Calculated properties

TiTaO$_4$ [P2$_1$2$_1$2]
functional: GGA-PBEsol
total magnetic moment per atom: 0.15 Bohr magnetons per atom

Co$_4$PtSi$_5$ [P4/m]
functional: HSE
total magnetic moment per atom: 0.34 Bohr magnetons per atom

Co$_3$Cu$_3$Sn$_2$ [Pmmm]
functional: TM
total magnetic moment per atom: 0.37 Bohr magnetons per atom

SrMnAs$_2$ [I4/mmm], under 1.5 GPa pressure
functional: GAM
total magnetic moment per atom: 0.00 Bohr magnetons per atom